Crystal, System, Functional, Bond distance of the new Co-O bond in the product state [Å]
low-cristobalite SiO2(101) with 4.9 single silanol groups per square nanometre, "reaction O-Co(EtCp)* + H2O → O-Co(OH)* + EtCpH (co-reactant's ligand exchange; following O-H* + Co(EtCp)2 → O-Co(EtCp)* + EtCpH; the grafted Co is bonded to one O and one OH of the surface), 1.63 nm² cell", r2SCAN+rVV10, 1.83